Calculated properties

Within DFT-r2SCAN, a (100)-oriented surface of MgS3Y2 (I4/mmm) (7.6 Å film) (remark: doubtful) is found to have a density of states within about 0.2 eV of the Fermi level of 0.357 states/eV per atom.